orthorhombic perovskite praseodymium indate, substitutional nitrogen impurity at the oxygen site, on the 8d position, fractional coordinates 0.2, 0.56, 0.69 by r2SCAN with HSE06 band edges (remark: further charges may be stable; 4f levels left out) -> (+2/+3) charge transition level above the VBM 0.94 eV, (+2/+3) charge transition level below the CBM 3.27 eV, (0/+2) charge transition level above the VBM 1.32 eV, (0/+2) charge transition level below the CBM 2.89 eV, (−1/0) charge transition level above the VBM 1.95 eV, (−1/0) charge transition level below the CBM 2.26 eV
InPS4 (space group I-4), sulfur vacancy by DD-RSH-CAM (remark: further charges may be stable) -> (0/+2) charge transition level above the VBM 1.26 eV, (0/+2) charge transition level below the CBM 2.91 eV, (−1/0) charge transition level above the VBM 2.91 eV, (−1/0) charge transition level below the CBM 1.26 eV, (−2/−1) charge transition level above the VBM 3.01 eV, (−2/−1) charge transition level below the CBM 1.17 eV
MgCd2ZnSe4 (space group I-4), substitutional praseodymium impurity at the cadmium site, 2c (0, 0.5, 0.25) by HSE (remark: further charges may be stable; 4f levels left out) -> (0/+1) charge transition level above the VBM 2.20 eV, (0/+1) charge transition level below the CBM 0.03 eV
wurtzite gallium nitride (space group P6_3mc), gallium vacancy paired with a substitutional aluminum impurity at the gallium site by r²SCAN -> (0/+1) charge transition level above the VBM 0.02 eV, (−1/0) charge transition level above the VBM 0.94 eV, (−2/−1) charge transition level above the VBM 1.35 eV, (−3/−2) charge transition level above the VBM 1.74 eV
indium(III) selenide (space group Imm2), substitutional arsenic impurity at the selenium site, Wyckoff position 4d (0, 0.35, 0.21) by HSE -> (−1/0) charge transition level above the VBM 0.10 eV, (−1/0) charge transition level below the CBM 1.03 eV
Ca2Al2Hf2O9 (space group Pbcn), O vacancy, site 8d at 0.01 0.23 0.93 by HSE (remark: further charges may be stable) -> (0/+2) charge transition level above the VBM 3.94 eV, (0/+2) charge transition level below the CBM 2.91 eV, (−1/0) charge transition level above the VBM 6.24 eV, (−1/0) charge transition level below the CBM 0.61 eV, (−2/−1) charge transition level above the VBM 6.27 eV, (−2/−1) charge transition level below the CBM 0.57 eV
GeSi2O6 (space group C2/c), N on O's site, site 8f at 0.11 0.3 0.15 by r2SCAN with HSE06 band edges (remark: further charges may be stable) -> (−1/0) charge transition level above the VBM 3.56 eV, (−1/0) charge transition level below the CBM 3.07 eV
SrBe3O4 (space group P-62c), hydrogen in an interstitial position by DD-RSH-CAM -> (−1/+1) charge transition level above the VBM 4.65 eV, (−1/+1) charge transition level below the CBM 3.06 eV
CaSi(BO3)2 (space group R-3), Li on Ca's site by r2SCAN with HSE06 band edges (remark: further charges may be stable) -> (−1/0) charge transition level above the VBM 1.81 eV, (−1/0) charge transition level below the CBM 6.04 eV
Mg2GaSbN4 (space group Pmn21), N vacancy, site 2a at 0 0.34 0.13 by HSE (remark: further charges may be stable) -> (+1/+2) charge transition level above the VBM 0.09 eV, (+1/+2) charge transition level below the CBM 2.56 eV, (0/+1) charge transition level above the VBM 2.61 eV, (0/+1) charge transition level below the CBM 0.03 eV
cuprous oxide (space group Pn-3m), substitutional zinc impurity at the copper site paired with a substitutional magnesium impurity at the copper site by r²SCAN (remark: the host may rearrange around Mg_Cu–Zn_Cu(+1); the host may rearrange around Mg_Cu–Zn_Cu(0)) -> (0/+1) charge transition level above the VBM 0.14 eV
CaZn3O4 (space group Cm), substitutional nickel impurity at the zinc site, position 2a, x/a = 0.24, y/b = 0, z/c = 0.89 by HSE -> (0/+1) charge transition level above the VBM 1.13 eV, (0/+1) charge transition level below the CBM 1.89 eV
SrTe3O8 (space group P4_2/m), substitutional carbon impurity at the oxygen site, on the crystallographic 8k site with (x, y, z) = (0.19, 0.59, 0.19) by HSE -> (+2/+4) charge transition level above the VBM 0.90 eV, (+2/+4) charge transition level below the CBM 2.83 eV, (0/+2) charge transition level above the VBM 2.28 eV, (0/+2) charge transition level below the CBM 1.45 eV
Ca3Cu2Zn2As4 (space group P-3m1), arsenic vacancy, 2d site at (1/3, 2/3, 0.39) by r2SCAN with HSE06 band edges (remark: further charges may be stable) -> (0/+1) charge transition level above the VBM 0.21 eV, (0/+1) charge transition level below the CBM 0.46 eV, (−1/0) charge transition level above the VBM 0.40 eV, (−1/0) charge transition level below the CBM 0.27 eV
lanthanum tantalate (space group Cmc2_1), substitutional europium impurity at the lanthanum site by HSE (remark: The perfect crystal gains by a distortion that a defect or a carrier set off in another calculation, so it is probably unstable at 0 K, and these numbers are for the undistorted form) -> (−1/0) charge transition level above the VBM 3.72 eV, (−1/0) charge transition level below the CBM 1.25 eV
LaSiBO5 (space group P31), Eu on La's site by r2SCAN with HSE06 band edges -> (−1/0) charge transition level above the VBM 3.49 eV, (−1/0) charge transition level below the CBM 3.68 eV
ordered Cd0.8Zn0.2Te (space group R3m), substitutional samarium impurity at the cadmium site, position 3a, x/a = 0, y/b = 0, z/c = 0 by r2SCAN+rVV10 with HSE06 band edges (remark: 4f levels left out) -> (0/+1) charge transition level above the VBM 1.56 eV, (0/+1) charge transition level below the CBM 0.01 eV
Bi2O2(SO4) (space group C2/c), Pb on Bi's site by HSE -> (−1/+1) charge transition level above the VBM 0.88 eV, (−1/+1) charge transition level below the CBM 3.16 eV
BaSb2Se4 (space group P21/c), F on Se's site, site 4e at 0.23 0.16 0.57 by HSE -> (−1/+1) charge transition level above the VBM 0.93 eV, (−1/+1) charge transition level below the CBM 0.71 eV
Ba2LaTaO6 (space group P2_1/c), substitutional fluorine impurity at the oxygen site, site multiplicity 4, Wyckoff letter e, coordinates 0.2 0.0 0.27 by r2SCAN with HSE06 band edges (remark: further charges may be stable) -> (0/+1) charge transition level above the VBM 4.82 eV, (0/+1) charge transition level below the CBM 0.27 eV
α-quartz silica (space group P3_221), potassium in an interstitial position paired with a substitutional carbon impurity at the oxygen site by PBE0 (remark: C_O–K_i(+2) may not be converged) -> (+1/+2) charge transition level above the VBM 2.06 eV
bixbyite indium oxide, substitutional zirconium impurity at the indium site paired with a substitutional carbon impurity at the oxygen site by r²SCAN (remark: at or just beyond a band edge in HSE06) -> (−1/0) charge transition level above the VBM 2.13 eV
BaAg2S2 (space group P-3m1), silver vacancy by r2SCAN with HSE06 band edges -> (−1/0) charge transition level above the VBM 0.04 eV, (−1/0) charge transition level below the CBM 1.92 eV
tellurite (tellurium dioxide), substitutional neodymium impurity at the tellurium site by HSE (remark: 4f levels left out) -> (−1/+1) charge transition level above the VBM 0.99 eV, (−1/+1) charge transition level below the CBM 2.30 eV